Computed values

Zr2CS MAX phase (space group P63/mmc), -3% biaxial strain in the (10-10) plane / HSE06 / density of states N(E) averaged over approximately EF ± 0.2 eV: 0.147 states/eV per atom
Pb6ZnS2Se5 (space group R3m, no. 160) / MS-PBEl / calculated smallest direct gap: 1.411 eV
BeCd2Te3 (space group P3m1, no. 156) / GGA-PBEsol / lowest zone-center optical phonon frequency (negative if imaginary): 20.69 cm^-1
TaNb3Ni2 (space group Amm2, no. 38) / LDA / density of states N(E) averaged over approximately EF ± 0.2 eV: 0.840 states/eV per atom
Ta2NbVS8 (space group Pmm2, no. 25) / r2SCAN+rVV10 (remark: doubtful: it includes the strain energy of another functional's geometry) / E_f: -1.22 eV per atom
K2CdGeCl6 (space group R3, no. 146) / HSE06 (remark: without LO-TO splitting) / highest phonon wavenumber at q = 0 (without LO–TO splitting): 262 cm^-1
Ti3InGa2 (space group P4/mmm, no. 123) / r²SCAN / density of states N(E) averaged over approximately EF ± 0.2 eV: 0.625 states/eV per atom / isotropically averaged Drude plasma energy: 4.184 eV / in-plane Drude plasma frequency: 4.846 eV / unscreened plasma frequency along c: 2.355 eV / direction-averaged resistivity scaling figure of merit (ρ0λ): 12.85 10⁻¹⁶ Ω m² / basal-plane resistivity scaling figure of merit (ρ0λ): 9.484 10⁻¹⁶ Ω m²
NbVF6 (space group I4/mmm), +4.5% biaxial strain in the (001) plane, other dimensions held / HSE06 / magnetization M: 0.00 Bohr magnetons per atom
BeMg3S2Te2 (space group R3m, no. 160) / HSE06 / calculated energy band gap: 2.37 eV
VMoNi10 (space group P-1) / MACE-MPA-0 (machine-learned potential) / bulk modulus K: 211 GPa
ScZn2BiO6 (space group R3, no. 146) / r²SCAN / cell volume per atom: 11.7 Å³ per atom
CaIrRh (space group Imma, no. 74) / optB88-vdW / density of states N(E) averaged over approximately EF ± 0.2 eV: 0.952 states/eV per atom